Calculated properties

At the HSE06@PBE level, the (010) surface of SnGe2SeTe2 (Cm) (6.3 Å film) shows an ionization potential (IP) of 5.12 eV.